Calculated properties

Si(100) 2×1 with each dimer OH-capped on one atom and H-capped on the other, the OH-capped atoms all on the same side of the row, and 3.4 F per nm² substituted for OH, removal of one surface atom as SiF2(g), 1.18 nm² surface cell / RPBE//r2SCAN+rVV10 (remark: not checked against measurements; an upper bound) / ΔE<sub>removal</sub> at the most favorable site found, with any ligands drawn from the surface 4.30 eV